Calculated properties

[r²SCAN+rVV10] RuIr [No. 164], (10-10) surface, 9.4 Å thick film: density of electronic states g(E) within roughly 0.2 eV on either side of the Fermi level = 1.288 states/eV per atom
[mBEEF] LaAuCu4 [No. 216], neutral La vacancy (VLa), simulation box of 24 atoms: density of electronic states g(E) within roughly 0.4 eV on either side of the Fermi level = 0.452 states/eV per atom
[WC] MgCuSnS4 [No. 74], Mg-site Sb (SbMg), substitution level 1/4 (remark: doubtful: it includes the strain energy of another functional's geometry): substitution energy E_sub = 0.96 eV
[HSE06 hybrid DFT] Mg3La3AuIn2 [No. 189], (10-10) surface, 19.9 Å thick film: work function Φ = 2.92 eV
[MS1] Ta2WMo [No. 216], neutral W vacancy (VW), 32-atom cell, μ_i = μ_i(pure element): E_form = 4.34 eV
[GAM] Ca2Mg3Y [No. 123], Mg-site Cd (CdMg) (14-fold site), substitution level 1/12: density of electronic states g(E) within roughly 0.4 eV on either side of the Fermi level = 0.899 states/eV per atom
[DFT (PBEsol)] FePt9Ga2 [P4/mmm] (remark: not the ground state): density of electronic states g(E) within roughly 0.4 eV on either side of the Fermi level = 0.703 states/eV per atom, spin polarization near E_F = -1.30 %, largest atomic spin magnetic moment = 3.369 Bohr magnetons
[HSE06 hybrid DFT] CoPtZn2 [Fm-3m], (110) surface, 8.3 Å film: computed bandgap energy = 0.00 eV
[MACE-MPA-0 (machine-learned potential)] Hf4GaGeC2 [P-6m2]: bulk modulus K = 147 GPa
[DFT (PBEsol)] Sn3Sb4 [C2/m]: density of electronic states g(E) within roughly 0.4 eV on either side of the Fermi level = 0.415 states/eV per atom
[OFR2] BiSb3SeTe5 [No. 44]: density of electronic states g(E) within roughly 0.4 eV on either side of the Fermi level = 0.590 states/eV per atom
[r2SCAN meta-GGA] Sr2Sn2Bi, film with its surfaces parallel to the (110) planes, approximately 9 Å thick, indexed in the ordered unit cell, with Ge on the outermost Sn sites: work function Φ = 2.97 eV
[DFT (PBEsol)] Ba4SrAu [No. 11], (010) surface, 4.2 Å thick film: work function Φ = 2.30 eV
[optB86b-vdW] Sc2Pd [No. 227], Sc-site La (LaSc) (14-fold site), substitution level 1/16: computed highest occupied to lowest unoccupied eigenvalue gap = 0.000 eV
[HSE06 hybrid DFT] CaLaN4 [No. 5], neutral N vacancy (VN) (site 1 of 2), simulation box of 24 atoms: density of electronic states g(E) within roughly 0.4 eV on either side of the Fermi level = 0.318 states/eV per atom
[HSE06 hybrid DFT] Nb4WC2N3 [No. 187], neutral W vacancy (VW), simulation box of 40 atoms: density of electronic states g(E) within roughly 0.4 eV on either side of the Fermi level = 0.368 states/eV per atom
[r2SCAN meta-GGA] Ta2Pd9Ga [No. 123], neutral Pd vacancy (VPd) (site 3 of 4), 24-atom cell, μ_i = μ_i(pure element): E_form = 2.19 eV
[HSE06 hybrid DFT] HgZn4S3Se2 [No. 44], (100) surface, 7.9 Å thick film: computed smallest direct gap = 2.473 eV
[HSE06 hybrid DFT] ZnInAlTe4 [No. 82], In-site Zr (ZrIn), substitution level 1/5: substitution energy E_sub = 0.11 eV
[r²SCAN+D3(BJ)+SOC] CaTiIr2Ge [I-4m2], (100) surface, 6.0 Å film: surface energy = 1.77 J m⁻²
[r2SCAN meta-GGA] Ba5Ta3NbO15 [No. 156]: volume per atom = 14.4 Å3/atom
[DFT (PBEsol)] Ruddlesden-Popper Ba2SnO4 [I4/mmm], Bi substituting for Sn, 1 in 5: cell spin magnetic moment = 0.971 Bohr magnetons, largest atomic spin magnetic moment = 0.196 Bohr magnetons
[optB88-vdW] CdHgZn2Se4 [No. 6], Hg-site Ag (AgHg), substitution level 1/4: computed largest spacing between adjacent energy levels near the Fermi level = 0.357 eV, computed highest occupied to lowest unoccupied eigenvalue gap = 0.000 eV
[optB86b-vdW] Ba2AgO4 [No. 139], (001) surface, 19.3 Å thick film: computed bandgap energy = 0.00 eV
[r2SCAN meta-GGA] BaPbHf2O6 [Amm2]: a = 8.310 Å, cell parameter along the b axis = 5.872 Å, cell parameter along the c axis = 5.927 Å
[r2SCAN meta-GGA] KAuI4O12 [No. 1], I-site Sn (SnI) (site 3 of 4), with 25% tin: average bond length at the dopant site (3 nearest neighbors) = 2.031 Å, relative change in volume per atom = -9.830 %
[DFT (PBEsol)] LaPd7 [Fm-3m], neutral La interstitial, 32-atom cell, Pd-rich (remark: doubtful): E_form = 5.85 eV
[r2SCAN meta-GGA] platinum ditelluride (PtTe2) [No. 164], Pt-site Fe (FePt), substitution level 1/9: substitution energy E_sub = 1.28 eV
[DFT (PBEsol)] Hf2RuAu6 [No. 12]: density of electronic states g(E) within roughly 0.2 eV on either side of the Fermi level = 0.364 states/eV per atom, G_Hill = 56.09 GPa, Young's modulus (Voigt–Reuss–Hill average) = 152.5 GPa, Poisson's ratio (Hill) = 0.359, v_L (polycrystal) = 3.798 km s⁻¹, shear sound speed (polycrystalline) = 1.780 km s⁻¹
[DFT-LDA] Zr3Ni4BiAsSb2 [No. 23]: computed bandgap energy = 0.58 eV
[DFT (PBEsol)] Pb5CdSe3Te3 [No. 1]: a = 4.379 Å, cell parameter along the b axis = 7.590 Å, cell parameter along the c axis = 11.58 Å
[PET-OMat-S (machine-learned potential)] anticotunnite dimagnesium silicide, (010) surface, 4.2 Å thick film: surface energy = 0.70 J m⁻²